First-principles data

* TiSi2 (Cmcm), Si vacancy, site of multiplicity 4 and symmetry m2m, lowest such form found: RPBE + dilute-defect thermodynamics (remark: the same calculation in r2SCAN missed its lab check on diffusion in compounds) effective (Arrhenius) formation energy at 300 °C (stoichiometric crystal) 0.81 eV, effective (Arrhenius) formation energy at 300 °C (0.2 at.% excess Si) 1.21 eV, effective (Arrhenius) formation energy at 300 °C (0.2 at.% excess Ti) 0.05 eV
* HfSi (Pnma, No. 62), Si monovacancy: PBEsol + dilute-defect thermodynamics (remark: the same calculation in r2SCAN missed its lab check on diffusion in compounds) effective (Arrhenius) formation energy at 300 °C (stoichiometric crystal) 2.34 eV, effective (Arrhenius) formation energy at 300 °C (0.2 at.% excess Hf) 0.00 eV, effective (Arrhenius) formation energy at 300 °C (0.2 at.% excess Si) 3.85 eV
* Al6Re (Cmcm), Al vacancy, site of multiplicity 8 and symmetry ..m: PBEsol + dilute-defect thermodynamics (remark: the same calculation in r2SCAN missed its lab check on diffusion in compounds) effective (Arrhenius) formation energy at 300 °C (stoichiometric crystal) 2.30 eV, effective (Arrhenius) formation energy at 300 °C (0.2 at.% excess Al) 2.48 eV, effective (Arrhenius) formation energy at 300 °C (0.2 at.% excess Re) 2.04 eV
* ScAl (Pm-3m, No. 221), Al monovacancy: PBEsol + dilute-defect thermodynamics (remark: the same calculation in r2SCAN missed its lab check on diffusion in compounds) effective (Arrhenius) formation energy at 300 °C (stoichiometric crystal) 1.09 eV, effective (Arrhenius) formation energy at 300 °C (0.2 at.% excess Al) 1.59 eV, effective (Arrhenius) formation energy at 300 °C (0.2 at.% excess Sc) 0.62 eV
* Ni5Al3 (Cmmm), Al vacancy, site of multiplicity 4 and symmetry m2m, with the a axis shorter than b: r2SCAN + dilute-defect thermodynamics (remark: this method missed its lab check on diffusion in compounds) effective (Arrhenius) formation energy at 300 °C (stoichiometric crystal) 1.93 eV, effective (Arrhenius) formation energy at 300 °C (0.2 at.% excess Al) 2.20 eV, effective (Arrhenius) formation energy at 300 °C (0.2 at.% excess Ni) 1.66 eV
* Mo3Al (Pm-3n, No. 223), Al-on-Mo antisite defect: r2SCAN + dilute-defect thermodynamics (remark: not checked against measurements) effective (Arrhenius) formation energy at 300 °C (stoichiometric crystal) 1.36 eV, effective (Arrhenius) formation energy at 300 °C (0.2 at.% excess Al) 0.00 eV, effective (Arrhenius) formation energy at 300 °C (0.2 at.% excess Mo) 2.73 eV
* LaSi2 (I41/amd, No. 141), La monovacancy: RPBE + dilute-defect thermodynamics (remark: the same calculation in r2SCAN missed its lab check on diffusion in compounds) effective (Arrhenius) formation energy at 300 °C (stoichiometric crystal) 0.72 eV, effective (Arrhenius) formation energy at 300 °C (0.2 at.% excess La) 2.16 eV, effective (Arrhenius) formation energy at 300 °C (0.2 at.% excess Si) -0.05 eV
* W5Si3 (I4/mcm, No. 140), W-on-Si antisite defect, on the 8-fold Wyckoff site (m.2m): PBEsol + dilute-defect thermodynamics (remark: not checked against measurements) effective (Arrhenius) formation energy at 300 °C (stoichiometric crystal) 0.58 eV, effective (Arrhenius) formation energy at 300 °C (0.2 at.% excess Si) 2.09 eV, effective (Arrhenius) formation energy at 300 °C (0.2 at.% excess W) 0.00 eV
* HfSi2 (Cmcm), Si on Hf's site: PBEsol + dilute-defect thermodynamics (remark: not checked against measurements) effective (Arrhenius) formation energy at 300 °C (stoichiometric crystal) 1.68 eV, effective (Arrhenius) formation energy at 300 °C (0.2 at.% excess Hf) 4.16 eV, effective (Arrhenius) formation energy at 300 °C (0.2 at.% excess Si) 0.44 eV
* Al4Ca (I4/mmm, No. 139), Al monovacancy, mult. 4, site sym. 4mm: RPBE + dilute-defect thermodynamics (remark: the same calculation in r2SCAN missed its lab check on diffusion in compounds) effective (Arrhenius) formation energy at 300 °C (stoichiometric crystal) 0.60 eV, effective (Arrhenius) formation energy at 300 °C (0.2 at.% excess Al) 0.73 eV, effective (Arrhenius) formation energy at 300 °C (0.2 at.% excess Ca) 0.06 eV
* Al3Zr (Pm-3m, No. 221), Al monovacancy: PBEsol + dilute-defect thermodynamics (remark: the same calculation in r2SCAN missed its lab check on diffusion in compounds) effective (Arrhenius) formation energy at 300 °C (stoichiometric crystal) 0.71 eV, effective (Arrhenius) formation energy at 300 °C (0.2 at.% excess Al) 0.96 eV, effective (Arrhenius) formation energy at 300 °C (0.2 at.% excess Zr) 0.49 eV
* NiSi (Pnma, No. 62), Si interstitial, most stable open-site configuration found, dumbbells excluded: RPBE + dilute-defect thermodynamics (remark: not checked against measurements) effective (Arrhenius) formation energy at 300 °C (stoichiometric crystal) 3.28 eV, effective (Arrhenius) formation energy at 300 °C (0.2 at.% excess Ni) 4.07 eV, effective (Arrhenius) formation energy at 300 °C (0.2 at.% excess Si) 2.18 eV
* PdSi (Pnma, No. 62), Pd monovacancy: RPBE + dilute-defect thermodynamics (remark: the same calculation in r2SCAN missed its lab check on diffusion in compounds) effective (Arrhenius) formation energy at 300 °C (stoichiometric crystal) 0.74 eV, effective (Arrhenius) formation energy at 300 °C (0.2 at.% excess Pd) 1.49 eV, effective (Arrhenius) formation energy at 300 °C (0.2 at.% excess Si) 0.11 eV
* Al3Y (P63/mmc), Y vacancy: r2SCAN + dilute-defect thermodynamics (remark: this method missed its lab check on diffusion in compounds) effective (Arrhenius) formation energy at 300 °C (stoichiometric crystal) 1.74 eV, effective (Arrhenius) formation energy at 300 °C (0.2 at.% excess Al) 0.52 eV, effective (Arrhenius) formation energy at 300 °C (0.2 at.% excess Y) 3.98 eV
* Al5Mo (R-3c), Mo vacancy: RPBE + dilute-defect thermodynamics (remark: the same calculation in r2SCAN missed its lab check on diffusion in compounds) effective (Arrhenius) formation energy at 300 °C (stoichiometric crystal) 1.00 eV, effective (Arrhenius) formation energy at 300 °C (0.2 at.% excess Al) 0.35 eV, effective (Arrhenius) formation energy at 300 °C (0.2 at.% excess Mo) 2.84 eV
* NiAl (Pm-3m, No. 221), Ni monovacancy: r2SCAN + dilute-defect thermodynamics (remark: this method missed its lab check on diffusion in compounds) effective (Arrhenius) formation energy at 300 °C (stoichiometric crystal) 0.68 eV, effective (Arrhenius) formation energy at 300 °C (0.2 at.% excess Al) 0.00 eV, effective (Arrhenius) formation energy at 300 °C (0.2 at.% excess Ni) 1.02 eV
* RhSi (Pnma), interstitial Si, in an open site, not as a dumbbell, lowest such form found: r2SCAN + dilute-defect thermodynamics (remark: not checked against measurements) effective (Arrhenius) formation energy at 300 °C (stoichiometric crystal) 2.95 eV, effective (Arrhenius) formation energy at 300 °C (0.2 at.% excess Rh) 4.56 eV, effective (Arrhenius) formation energy at 300 °C (0.2 at.% excess Si) 1.46 eV
* Ni2Al3 (P-3m1, No. 164), Ni-on-Al antisite defect, mult. 1, site sym. -3m.: PBEsol + dilute-defect thermodynamics (remark: not checked against measurements) effective (Arrhenius) formation energy at 300 °C (stoichiometric crystal) 2.82 eV, effective (Arrhenius) formation energy at 300 °C (0.2 at.% excess Al) 3.35 eV, effective (Arrhenius) formation energy at 300 °C (0.2 at.% excess Ni) 1.95 eV
* Al3Nb (I4/mmm, No. 139), Nb interstitial, D0_22 structure, lowest-energy non-dumbbell interstitial found, in an open site: RPBE + dilute-defect thermodynamics (remark: not checked against measurements) effective (Arrhenius) formation energy at 300 °C (stoichiometric crystal) 6.69 eV, effective (Arrhenius) formation energy at 300 °C (0.2 at.% excess Al) 8.31 eV, effective (Arrhenius) formation energy at 300 °C (0.2 at.% excess Nb) 5.47 eV
* Ru2Al3 (I4/mmm, No. 139), Ru interstitial, most stable open-site configuration found, dumbbells excluded: PBEsol + dilute-defect thermodynamics (remark: not checked against measurements; uses lower magnetic states in which it wasn't relaxed) effective (Arrhenius) formation energy at 300 °C (stoichiometric crystal) 6.12 eV, effective (Arrhenius) formation energy at 300 °C (0.2 at.% excess Al) 7.22 eV, effective (Arrhenius) formation energy at 300 °C (0.2 at.% excess Ru) 5.01 eV
* Al2Lu (Fd-3m), interstitial Al, Al-Al dumbbell on Al's site, oriented about ⟨10-1⟩: r2SCAN + dilute-defect thermodynamics (remark: not checked against measurements) effective (Arrhenius) formation energy at 300 °C (stoichiometric crystal) 4.28 eV, effective (Arrhenius) formation energy at 300 °C (0.2 at.% excess Al) 3.71 eV, effective (Arrhenius) formation energy at 300 °C (0.2 at.% excess Lu) 4.85 eV
* YSi (Cmcm, No. 63), Y interstitial, most stable open-site configuration found, dumbbells excluded: r2SCAN + dilute-defect thermodynamics (remark: not checked against measurements; uses lower magnetic states in which it wasn't relaxed) effective (Arrhenius) formation energy at 300 °C (stoichiometric crystal) 6.56 eV, effective (Arrhenius) formation energy at 300 °C (0.2 at.% excess Si) 7.93 eV, effective (Arrhenius) formation energy at 300 °C (0.2 at.% excess Y) 4.48 eV
* AuAl2 (Fm-3m, No. 225), Au-on-Al antisite defect: r2SCAN + dilute-defect thermodynamics (remark: not checked against measurements) effective (Arrhenius) formation energy at 300 °C (stoichiometric crystal) 1.41 eV, effective (Arrhenius) formation energy at 300 °C (0.2 at.% excess Al) 2.82 eV, effective (Arrhenius) formation energy at 300 °C (0.2 at.% excess Au) 0.00 eV
* CuAl2 (I4/mcm, No. 140), Cu-on-Al antisite defect: RPBE + dilute-defect thermodynamics (remark: not checked against measurements) effective (Arrhenius) formation energy at 300 °C (stoichiometric crystal) 0.58 eV, effective (Arrhenius) formation energy at 300 °C (0.2 at.% excess Al) 1.15 eV, effective (Arrhenius) formation energy at 300 °C (0.2 at.% excess Cu) 0.00 eV
* Re2Al (I4/mmm), interstitial Al, Al-Re dumbbell on Re's site, lowest such form found: PBEsol + dilute-defect thermodynamics (remark: not checked against measurements) effective (Arrhenius) formation energy at 300 °C (stoichiometric crystal) 7.63 eV, effective (Arrhenius) formation energy at 300 °C (0.2 at.% excess Al) 6.69 eV, effective (Arrhenius) formation energy at 300 °C (0.2 at.% excess Re) 8.57 eV
* Al3Ti (I4/mmm, No. 139), Ti interstitial, D0_22-ordered tetragonal phase, Ti interstitial sharing an Al site with the Al atom, Ti-Al axis ≈ ⟨001⟩: r2SCAN + dilute-defect thermodynamics (remark: not checked against measurements; uses lower magnetic states in which it wasn't relaxed) effective (Arrhenius) formation energy at 300 °C (stoichiometric crystal) 4.84 eV, effective (Arrhenius) formation energy at 300 °C (0.2 at.% excess Al) 5.84 eV, effective (Arrhenius) formation energy at 300 °C (0.2 at.% excess Ti) 3.83 eV
* CaSi2 (R-3m, No. 166), Ca-on-Si antisite defect, site symmetry 3m, multiplicity 6, most stable structure found: RPBE + dilute-defect thermodynamics (remark: not checked against measurements) effective (Arrhenius) formation energy at 300 °C (stoichiometric crystal) 3.69 eV, effective (Arrhenius) formation energy at 300 °C (0.2 at.% excess Ca) 1.25 eV, effective (Arrhenius) formation energy at 300 °C (0.2 at.% excess Si) 4.91 eV
* Ni3Si (Pm-3m, No. 221), Si-on-Ni antisite defect: RPBE + dilute-defect thermodynamics (remark: not checked against measurements; uses lower magnetic states in which it wasn't relaxed) effective (Arrhenius) formation energy at 300 °C (stoichiometric crystal) 1.03 eV, effective (Arrhenius) formation energy at 300 °C (0.2 at.% excess Ni) 2.06 eV, effective (Arrhenius) formation energy at 300 °C (0.2 at.% excess Si) 0.00 eV
* PtAl2 (Fm-3m, No. 225), Pt-on-Al antisite defect: RPBE + dilute-defect thermodynamics (remark: not checked against measurements) effective (Arrhenius) formation energy at 300 °C (stoichiometric crystal) 2.47 eV, effective (Arrhenius) formation energy at 300 °C (0.2 at.% excess Al) 3.65 eV, effective (Arrhenius) formation energy at 300 °C (0.2 at.% excess Pt) 1.61 eV
* Mo5Si3 (I4/mcm, No. 140), molybdenum antisite on the silicon site paired with silicon interstitial, most stable of the geometries considered: RPBE + dilute-defect thermodynamics (remark: not checked against measurements) effective (Arrhenius) formation energy at 300 °C (stoichiometric crystal) 5.21 eV, effective (Arrhenius) formation energy at 300 °C (0.2 at.% excess Mo) 4.83 eV, effective (Arrhenius) formation energy at 300 °C (0.2 at.% excess Si) 5.80 eV
* RuAl (Pm-3m, No. 221), Al-on-Ru antisite defect: r2SCAN + dilute-defect thermodynamics (remark: not checked against measurements; uses lower magnetic states in which it wasn't relaxed) effective (Arrhenius) formation energy at 300 °C (stoichiometric crystal) 0.96 eV, effective (Arrhenius) formation energy at 300 °C (0.2 at.% excess Al) 0.00 eV, effective (Arrhenius) formation energy at 300 °C (0.2 at.% excess Ru) 1.92 eV
* Ti5Si3 (P63/mcm), Si on Ti's site, site of multiplicity 6 and symmetry m2m: r2SCAN + dilute-defect thermodynamics (remark: not checked against measurements; uses lower magnetic states in which it wasn't relaxed) effective (Arrhenius) formation energy at 300 °C (stoichiometric crystal) 4.34 eV, effective (Arrhenius) formation energy at 300 °C (0.2 at.% excess Si) 1.78 eV, effective (Arrhenius) formation energy at 300 °C (0.2 at.% excess Ti) 5.95 eV